Calculated properties

We ran r²SCAN+rVV10 on the etch step (*O)Si(OH)3 + H2O(g) + H2O(g) → *OH + H2O(g) + Si(OH)4(g) (H2O breaking the last Si-O back bond, with a second H2O as the proton's relay; once the site has reacted with 2 H2O) on hydroxylated α-cristobalite SiO2(101) with 4.9 single silanols per nm² (1.63 nm² slab cell) (remark: the saddle covers only a later part of the step) and found that its transition-state Bader charge of the reacting Si atom is 3.33 e.
We ran r²SCAN+rVV10 on the reaction Mo(NtBu)2(NMe2)2 → MoC12H30N4* (in which the surface's N-Si bond parts; Mo(NtBu)2(NMe2)2 = bis(tert-butylimido)bis(dimethylamido)molybdenum) on amorphous Si3N4 with 4.3 NH2 and 4.3 NH per nm² (2.33 nm² cell) (remark: one patch of a glass that a learned potential made; the slab has a lower form) and found that its transition-state Bader charge of the reacting Si atom is 3.08 e.